{"compound": "Ta3Co4Ge4", "space_group": "Immm, #71", "system": "constrained to the Zr3Co4Ge4 lattice", "method": "r2SCAN meta-GGA", "mean nearest-neighbour distance [angstrom]": 2.486, "mean distance between the Ta site and its first-shell neighbors [angstrom]": 2.807}
{"compound": "BaCu2Si", "space_group": "R3m, #160", "method": "r²SCAN+rVV10", "mean atomic volume [Å3/atom]": 21.3}
{"compound": "Hf4Ru5Li", "space_group": "P4/mmm, #123", "system": "constrained to the Hf4Ru5Zn lattice", "method": "r2SCAN meta-GGA", "elastic modulus C44 [GPa]": 46.55, "Voigt-Reuss-Hill Poisson ratio ν_VRH": 0.304, "polycrystalline longitudinal sound velocity [km/s]": 4.568, "transverse wave speed cT in a polycrystalline solid [km/s]": 2.424, "Debye characteristic temperature from elastic data [K]": 319.0}
{"compound": "HfZr2S3Se3", "space_group": "Cm", "method": "r²SCAN+D3(BJ)", "mean atomic volume [Å3/atom]": 23.9}
{"compound": "InGa3PSb3", "space_group": "Amm2, #38", "method": "PBE0", "remark": "doubtful", "imaginary refractive index (589 nm)": 0.258}
{"compound": "ZrPo", "space_group": "P63/mmc", "method": "PET-MAD-S 1.6 (machine-learned potential)", "softest optical mode frequency at q = 0 (negative if unstable) [cm-1]": 96.53}
{"compound": "VSe", "space_group": "P63/mmc", "system": "-2% biaxial strain in the (0001) plane", "method": "r2SCAN meta-GGA", "remark": "not the ground state", "calculated VBM–CBM gap [eV]": 0.00}
{"compound": "ZrTi3Ni4In2Sb2", "space_group": "C2, #5", "method": "r2SCAN meta-GGA", "remark": "doubtful", "average electron effective mass [m0]": 0.70}
{"compound": "Ba2UMnO6", "space_group": "Fm-3m, #225", "method": "DFT (PBEsol)", "highest spin magnetic moment among all atomic sites [μ_B]": 3.657}
{"compound": "CdIn2SnAs3P", "space_group": "Cc", "method": "DFT (PBEsol)", "formation energy per atom [eV per atom]": -0.12}
{"compound": "cubic silicon nitride", "system": "(111) in-plane biaxial strain of +1.5%", "expt.": "unstrained Si3N4 (c (cubic), Fd-3m): band gap = 4.8 eV", "method": "HSE06 hybrid DFT", "calculated minimum direct energy gap [eV]": 4.428, "median of the optical transition energies [eV]": 11.90, "ΔE vs. the undeformed cell [meV per atom]": 9.576, "mean in-plane normal stress in the tension-positive convention [GPa]": 12.46}
{"compound": "Pb4GeS2Se3", "space_group": "R-3m, #166", "system": "(11-20) in-plane biaxial strain of -0.5%", "method": "DFT (PBEsol)", "mean atomic volume [Å3/atom]": 25.7}